DFT results

* α-MgO4S: MS2 calculated largest energy gap near the Fermi level 6.412 eV, calculated E_LUMO − E_HOMO 6.412 eV
* Cl2Se16Sn9 (C2/m), intermediate defect pair: r2SCAN+D3(BJ) shortest Cl···Cl pair distance d_min 5.468 Å